Simulation summary

At the r2SCAN level, PtSiS in Pca21 shows a band center of the strongest IR absorption of 452 cm⁻¹, an absolute infrared intensity of the most intense band of 381 km/mol, a ΣI_IR of 1481 km/mol and a wavenumber of the highest-lying longitudinal polar phonon of 485 cm⁻¹.

At the r2SCAN level, Cd4ZnS5 in R3m shows a band center of the strongest IR absorption of 238 cm⁻¹, an absolute infrared intensity of the most intense band of 996 km/mol, a ΣI_IR of 2830 km/mol and a wavenumber of the highest-lying longitudinal polar phonon of 330 cm⁻¹.

At the r2SCAN level, Ti2Sn3O10 in Cmm2 shows a band center of the strongest IR absorption of 355 cm⁻¹, an absolute infrared intensity of the most intense band of 4706 km/mol, a ΣI_IR of 20224 km/mol and a wavenumber of the highest-lying longitudinal polar phonon of 781 cm⁻¹.

At the r²SCAN+U+rVV10 and HSE06 level, MnTa2S6 in P-1 shows a band center of the strongest IR absorption of 130 cm⁻¹, an absolute infrared intensity of the most intense band of 1699 km/mol, a ΣI_IR of 5142 km/mol and a wavenumber of the highest-lying longitudinal polar phonon of 428 cm⁻¹.

At the r²SCAN+rVV10 and r²SCAN level, C2H5N3NaO4PS in P-1 shows a band center of the strongest IR absorption of 3016 cm⁻¹, an absolute infrared intensity of the most intense band of 3042 km/mol, a ΣI_IR of 17733 km/mol and a wavenumber of the highest-lying longitudinal polar phonon of 3594 cm⁻¹.

At the r2SCAN level, DyAl3(BO3)4 (dysprosium aluminoborate) in R32 shows a band center of the strongest IR absorption of 1261 cm⁻¹, an absolute infrared intensity of the most intense band of 5066 km/mol, a ΣI_IR of 17805 km/mol and a wavenumber of the highest-lying longitudinal polar phonon of 1468 cm⁻¹.

At the r2SCAN level, Al5C3N in P63/mmc shows a band center of the strongest IR absorption of 759 cm⁻¹, an absolute infrared intensity of the most intense band of 3548 km/mol, a ΣI_IR of 13581 km/mol and a wavenumber of the highest-lying longitudinal polar phonon of 893 cm⁻¹.

At the PBEsol+U level, Ba2BiIrO6 in P-1 shows a band center of the strongest IR absorption of 419 cm⁻¹, an absolute infrared intensity of the most intense band of 4568 km/mol, a ΣI_IR of 18964 km/mol and a wavenumber of the highest-lying longitudinal polar phonon of 587 cm⁻¹.